DFT results

crystal  system  method  remark  stiffness coefficient C44 [GPa]  stiffness coefficient C55 [GPa]  stiffness coefficient C66 [GPa]
polar orthorhombic (Pca21) ZrO2 with S on 3.12% of the anion sites  0 GPa, relaxed Zr32O62S2 supercell, single domain, 1-axis on the long axis, 3-axis on the polarization vector as defined from cubic fluorite  PBEsol  not checked against measurements  70  85  118
polar Pca2₁ HfO2 with cation-site fractions of 6.25% Mg and 12.5% Ta  at zero stress, single quasirandom Hf26Ta4Mg2O64 supercell without domain walls, tensor axes: 1 long axis, 3 along P (P = 0 in fluorite)  PBEsol  not checked against measurements  85  83  123